Computed values

formula; space group; method; result
tetragonal NaAlPo₂; I4/mcm; HSE06; electron effective mass 0.23 electron masses
rhombohedral Ti₇NbN₈; R3̄m; PET-OMat-S (machine-learned potential); bulk modulus 277 GPa